Calculated properties

## a free-standing (010) film of 2 cation layers cut from polar orthorhombic (Pca21) HfO2, polar axis c, in-plane lattice relaxed, with areas as cut, bare
r²SCAN on r²SCAN+rVV10 geometries results
remark: not checked against measurements; the film left that phase as it relaxed, and what it became depends on the search
surface excess energy per unit area relative to the parent crystal, averaged over both sides: 1.829 J m⁻²
energy measured from that of the bulk P21/c monoclinic structure: 1564.3 meV per cation
absolute difference in E_vac between the top and bottom surfaces: 0.01 eV

## a free-standing (100) film of 8 cation layers cut from tetragonal (P42/nmc) Hf0.5Zr0.5O2, indexed on a 3.6 × 3.6 × 5.2 Å cell, Hf and Zr in alternate planes, in-plane lattice relaxed, with areas as cut, bare
r²SCAN on r²SCAN+rVV10 geometries results
remark: not checked against measurements; the film left that phase as it relaxed, and what it became depends on the search
surface excess energy per unit area relative to the parent crystal, averaged over both sides: 0.888 J m⁻²
energy measured from that of the bulk P21/c monoclinic structure: 370.7 meV per cation
absolute difference in E_vac between the top and bottom surfaces: 0.00 eV